Zr at the (11-22)[1-100] symmetric tilt grain boundary in hcp Ru, one solute atom per 0.95 nm²; r²SCAN (remark: this method missed its lab check); lowest segregation energy, referenced to a substitutional site in bulk Ru (negative values favour segregation) -0.58 eV